First-principles data

* σ-nickel(II) pyrophosphate(010) surface, t$_{film}$ = 4.9 Å: r2SCAN+rVV10 (remark: not the ground state) surface energy γ 0.9 J m⁻²
* TiHf$_2$GeO$_8$ (space group #65), substitutional Si on the Ge site, 1 in every 4 substituted: DFT-HSE06 (remark: doubtful: it includes the strain energy of another functional's geometry) substitution energy -2.5 eV
* B11 AgTi (space group #129), substitutional Bi on the Ti site, 1 in every 16 substituted: mBEEF (remark: doubtful: it includes the strain energy of another functional's geometry) substitution energy 0.7 eV
* TiW7 (space group Im-3m), Mg substituting for Ti, 1 in 4: DFT-r2SCAN substitution energy 2.8 eV
* Tl$_5$F$_3$Br$_2$(010) surface (space group #12), t$_{film}$ = 8.6 Å: DFT-r2SCAN surface energy γ 0.1 J m⁻²
* RhAgCs$_2$F$_6$ (space group #225): SevenNet-l3i5 (machine-learned potential) formation enthalpy -2.1 eV per atom
* VTaGe (space group #189): DFT-PBEsol elastic tensor component C$_{13}$ 164.1 GPa, elastic tensor component C$_{33}$ 242.2 GPa, elastic tensor component C$_{44}$ 132.2 GPa, maximum local spin moment 0.882 μ_B, ν$_{VRH}$ 0.301, longitudinal wave speed c$_L$ in a polycrystal 5.366 km/s
* Si6Ge5Sn (space group Pm), neutral Ge vacancy (site 2 of 5), 24-atom cell, from the pure elements: DFT-HSE06 (remark: doubtful: it includes the strain energy of another functional's geometry) formation energy 2.2 eV
* Hf$_3$Si$_2$ (space group #127), substitutional Be on the Si site, 1 in every 12 substituted: MGGAC density of states within about 0.4 eV of the Fermi energy 0.623 states/eV per atom
* Al$_8$Mg$_3$Ca (space group #156), substitutional Sn on the Al site (site 4 of 4), 1 in every 24 substituted: DFT (LDA) (remark: doubtful: it includes the strain energy of another functional's geometry) substitution energy 0.2 eV
* NbIr (space group P4/mmm), Al substituting for Nb, 12.5% Al: r2SCAN+SOC density of states within about 0.4 eV of the Fermi energy 0.520 states/eV per atom
* PtCo$_2$ (space group #62): r2SCAN+rVV10 density of states within about 0.4 eV of the Fermi energy 0.815 states/eV per atom, spin polarisation near the Fermi level -70.76 %, maximum local spin moment 2.117 μ_B
* Ti$_3$Zn$_2$O$_8$ (space group #12), neutral Ti vacancy (site 1 of 2), supercell size: 26 atoms: DFT-HSE06 (remark: doubtful: the cell, or its vacuum, may be too small for this result) calculated largest energy gap near the Fermi level 1.514 eV, calculated highest occupied to lowest unoccupied eigenvalue gap 1.079 eV
* Zr3GeSi (space group C2/m), In substituting for Si, 1 in 6: DFT (LDA) (remark: doubtful: it includes the strain energy of another functional's geometry) substitution energy 2.1 eV
* AlRh$_2$Ta (space group #139): DFT-HSE06 density of states within about 0.4 eV of the Fermi energy 0.187 states/eV per atom
* uranyl metaborate (space group #15), two-dimensional crystal, 2-layer-thick film: HSE12s calculated band gap 5.5 eV
* Co$_4$Ir$_3$ (space group #166): DFT-r2SCAN density of states within about 0.2 eV of the Fermi energy 1.017 states/eV per atom, spin polarisation near the Fermi level -43.67 %, maximum local spin moment 2.077 μ_B
* CuNiCoSi (space group #216), substitutional Mn on the Co site, 1 in every 8 substituted: DFT-HSE06 (remark: doubtful: it includes the strain energy of another functional's geometry) substitution energy 0.8 eV
* BiAgLi$_2$Cl$_6$ (space group #146), substitutional Pb on the Bi site, 1 in every 4 substituted: DFT-r2SCAN calculated largest energy gap near the Fermi level 3.218 eV, calculated highest occupied to lowest unoccupied eigenvalue gap 0.000 eV
* GaZn$_8$Au$_6$(10$\bar{1}$1) surface (space group #148), t$_{film}$ = 11.9 Å: DFT-PBEsol (remark: doubtful: the cells may differ in a second way, such as a distortion that only some of them made, so their differences needn't come from the stated change) workfunction 4.7 eV
* yttrium tetraboride(101) surface (space group #127), t$_{film}$ = 5.2 Å: HSE12s workfunction 4.0 eV [experiment: YB4 (phase not stated): work function = 3.45 eV (1890 K, effective work function, approximate, thermionic emission)]
* chromium dinitride(11$\bar{2}$0) surface (space group #187), t$_{film}$ = 6.7 Å: DFT-PBEsol maximum local spin moment 1.786 μ_B
* AuPd$_6$Sb$_2$(010) surface (space group #12), t$_{film}$ = 8.3 Å: mBEEF density of states within about 0.2 eV of the Fermi energy 0.484 states/eV per atom
* ordered Ga$_{0.6}$Al$_{0.4}$As$_{0.4}$Sb$_{0.6}$(100) surface (space group #119), t$_{film}$ = 6.3 Å: DFT-HSE06 (remark: doubtful: the cells may differ in a second way, such as a distortion that only some of them made, so their differences needn't come from the stated change) surface energy γ 0.6 J m⁻²